Within DFT (PBEsol), AlAg2MgBa (Imm2, no. 44) is found to have a lowest optical phonon at the zone centre (negative if imaginary) of 66.41 cm⁻¹.
CdMgSi2P4 (I-4, no. 82) was studied in LMBJ, where its calculated smallest direct gap equals 2.158 eV.
Within PET-MAD-S 1.6 (machine-learned potential), Ti6CN5 (P-31m, no. 162) is found to have a volume of 10 Å³/atom.
Within DFT (PBEsol), Ag2LiSbS4 (I-4, no. 82) (remark: without LO-TO splitting) is found to have a highest zone-center phonon of 367 cm-1.